AlIn<sub>3</sub>O<sub>6</sub> [Ia-3, #206], put: acceptor, on: cation, density: 19, kelvin: 700, level: hse06-edges by py-sc-fermi, on r2SCAN's energies with HSE06's band edges → log10 valence-band hole density (cm⁻³, T = 700 K) 11.7, Fermi level relative to the VBM at 700 K 1.33 eV
TiTa2Nb2 [C2/m] by r2SCAN → specific surface energy of the easiest face in its most favourable termination 2.20 J m⁻²
Al<sub>2</sub>Ti<sub>5</sub>C<sub>3</sub> [R-3m, #166], interstitial Se atom by r2SCAN → change in total magnetization of the cell upon insertion of one Se atom 0.00 Bohr magnetons
Sc<sub>3</sub>RbTe<sub>4</sub> [P6<sub>3</sub>/mmc, #194] by r2SCAN → atomic volume 29.6 Å^3/atom
Cd<sub>2</sub>Sb<sub>3</sub>Br [C2/c, #15] by r2SCAN+rVV10 → ΔE<sub>f</sub> -0.28 eV per atom
(10-11) CuBaP surface [P6<sub>3</sub>/mmc, #194] by r2SCAN → γ<sub>surf</sub> 0.69 J m⁻²
BiTeSe [C2/m, #12] by r2SCAN → ΔE<sub>f</sub> -0.28 eV per atom
InNaSb [P-3m1, #164] by r2SCAN → calculated bandgap energy 0.00 eV
Pd<sub>7</sub>Fe<sub>5</sub> [P4/mmm, #123] by r2SCAN → largest local moment 3.53 Bohr magnetons, saturation magnetization 1.28 T, absolute value of the spin polarization at E<sub>F</sub> 56 %, lowest energy among non-FM spin configurations, referenced to FM 34 meV per magnetic atom
Ir<sub>4</sub>Tm<sub>5</sub>Si<sub>10</sub> [P4/mbm, #127] by r2SCAN → crystallographic density D<sub>x</sub> 9.54 g cm⁻³, E<sub>hull</sub> (compound itself excluded from the hull) 6 meV/atom, DOS(E<sub>F</sub>) 0.34 per eV per atom
(010) Nb<sub>5</sub>Ge surface [Cmmm, #65] by LDA → γ<sub>surf</sub> 2.01 J m⁻²
Ga<sub>12</sub>Pt<sub>7</sub>Sr<sub>2</sub> [P-6, #174], interstitial Ni atom by r2SCAN → Ni binding energy (one added atom) -0.15 eV, ΔV on adding one Ni atom 14.0 Å^3, change in total magnetization of the cell upon insertion of one Ni atom 0.00 Bohr magnetons